At the r²SCAN+rVV10 level, Pb3Sn2S4Se (I4mm, no. 107) shows a mean atomic volume of 26 Å³/atom.